First-principles data

crystal & space group & theory & remark & result \\
\hline
tetragonal GeSi₂As₄ & I4̄2m & r2SCAN meta-GGA & - & energy spacing of the two uppermost valence bands 0.00 eV \\
tetragonal Fe₂CrGe & I4/mmm & HSE06 hybrid DFT & - & calculated bandgap energy 0.00 eV \\
tetragonal lead diselenide & I4/mcm & r²SCAN+rVV10 & - & Pb 6s partial density of states at the Fermi level per eV per Pb atom 0.003; Pb 6p partial density of states at the Fermi level per eV per Pb atom 0.006; Se 4p partial density of states at the Fermi level per eV per Se atom 0.013 \\
monoclinic HgNp(PO₄)₂ & C2/m & r2SCAN meta-GGA & - & minimum phosphorus–oxygen bond distance d_min 1.53 angstrom; minimum mercury–oxygen bond distance d_min 2.01 angstrom; minimum neptunium–oxygen bond distance d_min 2.21 angstrom \\
monoclinic CoGaTeO₆ & C2/c & r²SCAN+U & - & me* (DOS) 8.4 m_e; Nc at 300 K 6.1e+20 cm⁻³; ΔE to next CB (same spin) 0.38 eV; effective hole mass 4.5 m_e; mh* (DOS) 8.1 m_e; NV (300 K) 5.7e+20 cm⁻³ \\
orthorhombic C₅H₂S₄ & P2₁2₁2₁ & HSE06 hybrid DFT & - & calculated Eg (direct) 2.82 eV; calculated band gap in the presence of spin-orbit coupling 2.45 eV \\
triclinic CaFe₄(PO₄)₄ & P1̄ & r²SCAN+U & - & net magnetization 0.00 μB/atom \\
Ag4I2BrCl & I-42m & r²SCAN+rVV10 & - & average QTAIM charge of Ag 0.45 e; average QTAIM charge of I -0.34 e; average QTAIM charge of Br -0.52 e; average QTAIM charge of Cl -0.61 e \\
tetragonal ordered La₃In₀.₅Al₀.₅ & P4/mmm & r2SCAN meta-GGA & - & average QTAIM charge of La 0.55 e; average QTAIM charge of In -1.70 e; average QTAIM charge of Al -1.62 e \\
orthorhombic Ca₂Y & Cmcm & r2SCAN meta-GGA & - & d ln μ/d ln V of the magnetic moment μ 0.12; bulk modulus B 23.5 GPa \\
cubic ZrPtZn₂ & F4̄3m & r2SCAN meta-GGA & - & Zr 4d partial density of states at the Fermi level per eV per Zr atom 1.02; Pt 5d partial density of states at the Fermi level per eV per Pt atom 0.19; Zn 3d partial density of states at the Fermi level per eV per Zn atom 0.013 \\
tetragonal NbCuGe & I4/mmm & r2SCAN meta-GGA & metallic, and in good metals electrons carry most of the heat & electronic heat conductivity λe at 300 K by the Wiedemann–Franz–Lorenz law 30 W m⁻¹ K⁻¹; K/μ 2.07; P-wave velocity VP 5.83 km/s; speed of sound (transverse waves) 3.16 km/s; average sound speed v_avg 3.53 km/s; Debye temperature 428 K; amorphous limit of the lattice thermal conductivity 1.1 W m⁻¹ K⁻¹ \\